| formula | symmetry | functional | remark | result | expt. |
|---|---|---|---|---|---|
| MgO(100) grown on MgMoN2(10-12) | - | r2SCAN+rVV10 with HSE06 band edges | - | VBO (MgO − MgMoN2) -3.33 eV; CBO (MgO − MgMoN2) 2.08 eV | - |
| MgNi4Ga3 | R-3m, No. 166 | DFT (r2SCAN) | - | mass density 7.93 g cm⁻³; E_hull (compound itself excluded from the hull) 24 meV atom⁻¹; cohesion energy 3.96 eV per atom; electronic DOS g(EF) 0.41 per eV per atom | - |
| R-3m PdCoO2(01-12) on F-43m TiNiSn(110) | - | r2SCAN+rVV10 with HSE06 band edges | this method failed a lab check: a barrier's change between two metals on one substrate | electron injection barrier 0.144 eV; hole injection barrier 0.451 eV | - |
| C2/c BiO2(11-1) on P42/mnm SnO2(110) | - | r2SCAN+rVV10 | - | interfacial work of separation 0.705 J/m^2; minimum distance across the interface d_min 2.08 angstrom; interface dipole barrier -1.60 eV | - |
| In0.25Ga0.75As0.25Sb0.75/In0.0625Al0.5625Ga0.375As0.5Sb0.5 heterojunction, pseudomorphic on GaSb(001) | - | HSE06 + SOC | - | CBO (In0.0625Al0.5625Ga0.375As0.5Sb0.5 − In0.25Ga0.75As0.25Sb0.75) 0.404 eV; VBO (In0.25Ga0.75As0.25Sb0.75 − In0.0625Al0.5625Ga0.375As0.5Sb0.5) 0.338 eV; calculated energy gap of In0.25Ga0.75As0.25Sb0.75 0.323 eV; calculated energy gap of In0.0625Al0.5625Ga0.375As0.5Sb0.5 1.06 eV | - |
| HfB2 on GaAs(001) | - | DFT (r2SCAN) | - | interface energy per unit area 1.66 J/m^2 | - |
| Mn2Au(110) on top of InP(111)B | - | r2SCAN+rVV10 | this method failed a lab check: work of separation | interfacial work of separation 2.09 J/m^2 | - |
| AlSb0.3125As0.6875/Ga0.0625Al0.9375P heterojunction, pseudomorphic on GaAs(001) | - | HSE06 + SOC | - | CBO (Ga0.0625Al0.9375P − AlSb0.3125As0.6875) -0.371 eV; VBO (AlSb0.3125As0.6875 − Ga0.0625Al0.9375P) 0.952 eV; calculated energy gap of AlSb0.3125As0.6875 1.29 eV; calculated energy gap of Ga0.0625Al0.9375P 1.87 eV | - |
| MgCdZn2S4 | I-42m, No. 121 | DFT (r2SCAN) | - | formation energy from the elements -1.1 eV per atom | - |
| GaGeTe/ZrNCl van der Waals heterostructure | - | HSE06 with r2SCAN's spin-orbit shift | - | calculated energy gap of ZrNCl 2.88 eV; calculated energy gap of GaGeTe 1.58 eV | - |
| Sr2Si(001) on top of RbF(100) | - | r2SCAN+rVV10 | - | interfacial work of separation 0.391 J/m^2; minimum distance across the interface d_min 2.47 angstrom; interface dipole barrier 2.45 eV | - |
| HoTe(100) on top of cubic ZrO2(111) | - | r2SCAN+rVV10 | this method failed a lab check: work of separation | interfacial work of separation 0.746 J/m^2 | - |
| cubic ZnS(100) on top of Cd2GeAs4(001) | - | r2SCAN+rVV10 | - | interfacial work of separation 0.486 J/m^2; minimum distance across the interface d_min 2.54 angstrom; interface dipole barrier 0.795 eV | - |
| SrAgP(10-10) on top of AlInP2(100) [zincblende (110)] | - | r2SCAN+rVV10 | - | interfacial work of separation 0.846 J/m^2; minimum distance across the interface d_min 2.35 angstrom; interface dipole barrier -1.03 eV | - |
| RuSb2(010) on top of cubic CdS(110) | - | r2SCAN+rVV10 | - | interfacial work of separation 0.956 J/m^2; minimum distance across the interface d_min 2.61 angstrom; interface dipole barrier -0.178 eV | - |
| P63/mmc Ti(0001) on Pnma BaSi2O5(100) | - | r2SCAN+rVV10 with HSE06 band edges | this method failed a lab check: a barrier's change between two metals on one substrate | electron injection barrier 0.977 eV; hole injection barrier 5.70 eV | - |
| Zr5CuBi3(10-10) | P63/mcm, No. 193 | r2SCAN+rVV10 | - | γ_surf 1.3 J/m^2 | - |
| BaSiF6(11-20) grown on BaZnOS(110) | - | r2SCAN+rVV10 with HSE06 band edges | - | VBO (BaSiF6 − BaZnOS) -4.96 eV; CBO (BaSiF6 − BaZnOS) 1.98 eV | - |
| SiSe2(110) on top of KNiF3(100) | - | r2SCAN+rVV10 | - | interfacial work of separation 0.296 J/m^2; minimum distance across the interface d_min 2.66 angstrom; interface dipole barrier -0.492 eV | - |
| I4/mmm MoSi2(110) on P63/mcm Zr5Ge3(0001) | - | r2SCAN+rVV10 | - | interfacial work of separation 3.70 J/m^2; minimum distance across the interface d_min 2.47 angstrom; contact potential difference Φ(MoSi2) − Φ(Zr5Ge3) 1.11 eV | - |
| Fm-3m SrS(100) on P21/c As2Se3(010) | - | r2SCAN+rVV10 | - | interfacial work of separation 0.357 J/m^2; minimum distance across the interface d_min 3.03 angstrom; interface dipole barrier -0.445 eV | - |
| ThO2(111) on top of MgAl2C2(0001) | - | r2SCAN+rVV10 | - | interfacial work of separation 0.756 J/m^2; minimum distance across the interface d_min 1.94 angstrom; interface dipole barrier -1.10 eV | - |
| WSe2(0001) grown on cubic CdS(110) | - | r2SCAN+rVV10 with HSE06 band edges | - | VBO (WSe2 − CdS) 1.24 eV; CBO (WSe2 − CdS) 0.545 eV | the interface of WSe2 with CdS: valence band offset 0.6 eV (WSe2's edge is the higher, CdS(0001) film on WSe2(0001), photoemission) |
| Pm-3n Cr3Si(111) on P-3m1 ZrS2(0001) | - | r2SCAN+rVV10 with HSE06 band edges | this method failed a lab check: a barrier's change between two metals on one substrate | electron injection barrier 0.239 eV; hole injection barrier 1.43 eV | - |
| La2Zr2O7(110) on top of Ca3WO6(010) | - | r2SCAN+rVV10 | - | interfacial work of separation 1.01 J/m^2; minimum distance across the interface d_min 2.01 angstrom; interface dipole barrier -0.274 eV | - |
| BaBiO3(20-1) on top of Tm2O2S(0001) | - | r2SCAN+rVV10 | - | interfacial work of separation 0.685 J/m^2; minimum distance across the interface d_min 2.15 angstrom; interface dipole barrier -1.73 eV | - |
| MnS(100) grown on Si2CN4(100) | - | r2SCAN+rVV10 with HSE06 band edges | - | VBO (MnS − Si2CN4) 1.05 eV; CBO (MnS − Si2CN4) -1.90 eV | - |
| Ti3AlC(100) on top of Ta2C(01-11) | - | r2SCAN+rVV10 | - | interfacial work of separation 4.40 J/m^2; minimum distance across the interface d_min 2.16 angstrom; contact potential difference Φ(Ti3AlC) − Φ(Ta2C) -0.148 eV | - |
| ZnTe(110) grown on ZrSiO4(100) | - | r2SCAN+rVV10 with HSE06 band edges | - | VBO (ZnTe − ZrSiO4) 3.73 eV; CBO (ZnTe − ZrSiO4) -0.726 eV | - |
| CoGa3(111) on top of Ca2PI(0001) | - | r2SCAN+rVV10 | - | minimum distance across the interface d_min 2.59 angstrom; interface dipole barrier -0.0836 eV | - |
| NbTe4(100) on top of Na2PtO2(010) | - | r2SCAN+rVV10 | - | minimum distance across the interface d_min 2.75 angstrom; interface dipole barrier 1.41 eV | - |
| single-layer TiS3/In(001) | - | r2SCAN+rVV10 | - | unrelaxed separation energy per unit area 0.466 J/m^2; interlayer distance 3.11 angstrom; contact work function 4.03 eV; change in E_vac after adding the 2D layer 0.920 eV | - |